| Formula | Symmetry | System | Functional | Result | measured |
|---|---|---|---|---|---|
| MnPd | Pm-3m | lattice fixed to that of HgMn | GGA-PBE | mean density of states in a window of roughly ±0.4 eV centred on EF 0.599 states/eV per atom; maximum spin magnetic moment on a single atom 3.960 Bohr magnetons | unstrained MnPd (CuAuI type, P4/mmm): ordered moment 4.4 μB (for Mn, 298 K, neutron diffraction) |
| Ba2Mn2Sb2O | P63/mmc | -1% uniaxial strain along [0001] | GGA-PBE | mean density of states in a window of roughly ±0.4 eV centred on EF 0.348 states/eV per atom; DOS spin polarization near EF -22.26 %; maximum spin magnetic moment on a single atom 4.137 Bohr magnetons; elastic strain energy 0.549 meV atom⁻¹; uniaxial stress σ (positive in tension) -0.554 GPa | - |